Calculated properties

amorphous In-Ga-O with In:Ga = 1:5, O atom (neighbours Ga at 1.85 Å (which has 5 O), Ga at 1.88 Å (4 O), Ga at 2.10 Å (5 O)), defect-free, melt-quenched sample 6, broadened by 1 eV, energy scale aligned to the experimental peak of ZnO
functional: r2SCAN with half a core hole
remark: such values missed their lab check; a learned potential made the glass
O K-edge onset energy (σ = 0.25 Mb): 532.55 eV
O K-edge XAS intensity-weighted average energy (IWAE, 528–548 eV): 539.27 eV
oxygen K-edge absorption peak energy (1st of 4 peaks): 534.8 eV
O K-edge NEXAFS peak energy (2nd peak out of 4): 538.9 eV
O K-edge XANES peak position (peak 3 of 4): 540.7 eV
location of the 4th of 4 maxima in the O K-edge absorption cross-section: 547.2 eV

amorphous Ga-Zn-O with Ga:Zn = 1:5, O atom (neighbours Zn at 1.87 Å (which has 4 O), Zn at 1.92 Å (5 O), Zn at 1.92 Å (4 O), Zn at 2.08 Å (5 O)), defect-free, melt-quenched sample 4, broadened by 1 eV, energy scale aligned to the experimental peak of ZnO
functional: r2SCAN with a full core hole
remark: such values missed their lab check; a learned potential made the glass
O K-edge onset energy (σ = 0.25 Mb): 532.36 eV
O K-edge XAS intensity-weighted average energy (IWAE, 528–548 eV): 538.93 eV
oxygen K-edge absorption peak energy (1st of 3 peaks): 535.0 eV
O K-edge NEXAFS peak energy (2nd peak out of 3): 541.2 eV
O K-edge XANES peak position (peak 3 of 3): 544.0 eV

In-Ga-Zn oxide (amorphous, 1:4:1 metal atomic ratio), O atom (of a hydroxyl; neighbours Zn at 2.01 Å (which has 4 O), In at 2.27 Å (5 O), In at 2.62 Å (7 O); H at 0.970 Å; 0.97 Å from the defect) at interstitial H (charge +1; as a hydroxyl; nearest metals Zn at 2.4 Å, In at 2.7 Å, In at 2.8 Å, Zn at 2.9 Å and Ga at 3.2 Å), broadening = 1 eV, energy calibrated to expt. ZnO peak
functional: r2SCAN with half a core hole
remark: such values missed their lab check; a learned potential made the glass
O K-edge onset energy (σ = 0.25 Mb): 533.57 eV
O K-edge XAS intensity-weighted average energy (IWAE, 528–548 eV): 539.63 eV
oxygen K-edge absorption peak energy (1st of 2 peaks): 536.3 eV
O K-edge NEXAFS peak energy (2nd peak out of 2): 538.7 eV

low-density a-InGaZnO4 model with ρ = 5.53 g·cm⁻³, O atom (neighbours Ga at 1.83 Å (which has 5 O), Zn at 1.96 Å (4 O), Zn at 2.03 Å (4 O), Zn at 2.23 Å (4 O)), defect-free, melt-quenched sample 5, broadened by 1 eV, energy scale aligned to the experimental peak of ZnO
functional: r2SCAN with a full core hole
remark: such values missed their lab check; a learned potential made the glass
O K-edge onset energy (σ = 0.25 Mb): 532.36 eV
O K-edge XAS intensity-weighted average energy (IWAE, 528–548 eV): 538.59 eV
oxygen K-edge absorption peak energy (1st of 2 peaks): 535.7 eV
O K-edge NEXAFS peak energy (2nd peak out of 2): 537.5 eV

amorphous In-Zn-O with In:Zn = 2:1, O atom (neighbours In at 2.06 Å (which has 5 O), In at 2.09 Å (5 O), In at 2.13 Å (5 O)), defect-free, melt-quenched sample 8, broadened by 1 eV, energy scale aligned to the experimental peak of ZnO
functional: LAK with a full core hole on r2SCAN geometries
remark: such values missed their lab check; a learned potential made the glass
O K-edge onset energy (σ = 0.25 Mb): 531.44 eV
O K-edge XAS intensity-weighted average energy (IWAE, 528–548 eV): 538.00 eV
oxygen K-edge absorption peak energy (1st of 2 peaks): 532.8 eV
O K-edge NEXAFS peak energy (2nd peak out of 2): 534.9 eV

In-Ga-Zn oxide (amorphous, 2:3:1 metal atomic ratio), mean spectrum of 8 random O atoms, defect-free, melt-quenched sample 1, broadened by 1 eV, energy scale aligned to the experimental peak of ZnO
functional: LAK with a full core hole on r2SCAN geometries
remark: such values missed their lab check; a learned potential made the glass
O K-edge onset energy (σ = 0.25 Mb): 532.12 eV
O K-edge XAS intensity-weighted average energy (IWAE, 528–548 eV): 538.60 eV
photon energy hν of the single maximum in the O K-edge photoabsorption cross-section: 534.8 eV

amorphous Ga-Zn oxide (Ga:Zn = 2:1), O atom (neighbours Ga at 1.83 Å (which has 4 O), Ga at 1.89 Å (4 O), Ga at 1.91 Å (5 O)), defect-free, quenched sample 7, 1 eV broadening, energy scale calibrated to ZnO's measured peak
functional: LAK with a full core hole on r2SCAN geometries
remark: such values missed their lab check; a learned potential made the glass
O K-edge onset energy (σ = 0.25 Mb): 533.15 eV
O K-edge XAS intensity-weighted average energy (IWAE, 528–548 eV): 538.79 eV
oxygen K-edge absorption peak energy (1st of 2 peaks): 535.1 eV
O K-edge NEXAFS peak energy (2nd peak out of 2): 540.3 eV

amorphous In-Ga-O with In:Ga = 2:1, O atom (neighbours Ga at 1.85 Å (which has 4 O), In at 2.22 Å (6 O), In at 2.33 Å (6 O), In at 2.38 Å (6 O)), defect-free, melt-quenched sample 7, broadened by 1 eV, energy scale aligned to the experimental peak of ZnO
functional: r2SCAN with half a core hole
remark: such values missed their lab check; a learned potential made the glass
O K-edge onset energy (σ = 0.25 Mb): 531.88 eV
O K-edge XAS intensity-weighted average energy (IWAE, 528–548 eV): 538.26 eV
oxygen K-edge absorption peak energy (1st of 2 peaks): 534.2 eV
O K-edge NEXAFS peak energy (2nd peak out of 2): 537.0 eV

amorphous Ga-Zn oxide (Ga:Zn = 1:1), O atom (neighbours Ga at 1.91 Å (which has 5 O), Zn at 2.01 Å (5 O), Zn at 2.06 Å (4 O), Zn at 2.07 Å (4 O); 2.72 Å from the defect) at an O vacancy (charge 0; the missing O was bonded to 2 Ga and 1 Zn; nearest metals Ga at 1.5 Å, Ga at 1.6 Å, Zn at 2.3 Å, Zn at 3.3 Å and Ga at 3.6 Å), 1 eV broadening, energy scale calibrated to ZnO's measured peak
functional: r2SCAN with a full core hole
remark: such values missed their lab check; a learned potential made the glass
O K-edge onset energy (σ = 0.25 Mb): 531.85 eV
O K-edge XAS intensity-weighted average energy (IWAE, 528–548 eV): 538.84 eV
oxygen K-edge absorption peak energy (1st of 2 peaks): 534.5 eV
O K-edge NEXAFS peak energy (2nd peak out of 2): 540.2 eV